Calculated properties

An ordered monolayer of the amine C4H11N (R-NH2 → RNH2*, R = butyl) on unmodified NiAl (110) surface (3.46 molecules/nm², 2 per cell) was studied in optB88-vdW on rev-vdW-DF2 geometries (remark: this kind of calculation missed its lab check; such changes were mostly too negative; noisy by about 0.05 eV), where its overlayer-induced change in work function ΔW equals -2.46 eV. Within BEEF-vdW on rev-vdW-DF2 geometries, an ordered monolayer of the carboxylic acid C8H8O2 (R-COOH → RCOO* + H*, R = benzyl, H* on a surface anion) on clean alpha-Al<sub>2</sub>O<sub>3</sub> (0001) (2.56 molecules/nm², 1 per cell) (remark: this kind of calculation missed its lab check; such changes were mostly too negative) is found to have a surface-dipole contribution to the work function change on coating (vacuum-level step, no band bending) of -1.39 eV. An ordered monolayer of the aminosilane C11H19NSi (O-H* + R-SiMe2(NMe2) → O-SiMe2R* + HNMe2, R = benzyl) on β-phase Si<sub>3</sub>N<sub>4</sub>(0001) (areal densities: OH 6.0 nm⁻², NH 6.0 nm⁻²) (2 molecules/nm², 1 per cell) was studied in r2SCAN+rVV10 on rev-vdW-DF2 geometries (remark: this kind of calculation missed its lab check; such changes were mostly too negative), where its surface-dipole contribution to the work function change on coating (vacuum-level step, no band bending) equals -0.94 eV. Within rev-vdW-DF2, an ordered monolayer of the carboxylic acid C7H6O2 (R-COOH → RCOO* + ½ H2, R = phenyl) on unmodified aluminum (111) (4.84 molecules/nm², 2 per cell) (remark: this kind of calculation missed its lab check; such changes were mostly too negative; a thicker slab binds a little more weakly) is found to have an overlayer-induced change in work function ΔW of -1.66 eV. An ordered monolayer of the thiol C12H23F3S (R-SH → RS* + ½ H2, R = 12,12,12-trifluorododecyl) on bare RuAl(110) (3.99 molecules per nm², 1 per cell) was studied in r2SCAN+rVV10 on rev-vdW-DF2 geometries (remark: this kind of calculation missed its lab check; r2SCAN+rVV10's magnetism here may be an artefact; such changes were mostly too negative), where its overlayer-induced change in work function ΔW equals -0.04 eV. Within optB88-vdW on rev-vdW-DF2 geometries, an ordered monolayer of the alkene C12H7F17 (Ge-H* + R-CH=CH2 → Ge-CH2CH2R*, R = 1H,1H,2H,2H-perfluorodecyl) on Ge(111), with one H on each top Ge atom (3.61 molecules per nm², 2 per cell) (remark: this kind of calculation missed its lab check; such changes were mostly too negative) is found to have a surface-dipole contribution to the work function change on coating (vacuum-level step, no band bending) of 0.98 eV. Within optB88-vdW on rev-vdW-DF2 geometries, an ordered monolayer of the phosphonic acid C10H6F17O3P (R-PO(OH)2 → RPO3H* + H*, R = 1H,1H,2H,2H-perfluorodecyl, H* on a surface anion) on bare rutile TiO<sub>2</sub>(110) (3.49 molecules/nm², 2 per cell) (remark: this kind of calculation missed its lab check; sensitive to the slab's thickness; such changes were mostly too negative) is found to have a surface-dipole contribution to the work function change on coating (vacuum-level step, no band bending) of 0.80 eV. Within optB88-vdW on rev-vdW-DF2 geometries, an ordered monolayer of the phosphonic acid C12H24F3O3P (R-PO(OH)2 → RPO3H* + ½ H2, R = 12,12,12-trifluorododecyl) on unmodified cobalt (0001) (4.76 molecules/nm², 1 per cell) (remark: this kind of calculation missed its lab check; such changes were mostly too negative; noisy by about 0.05 eV) is found to have an overlayer-induced change in work function ΔW of -0.41 eV.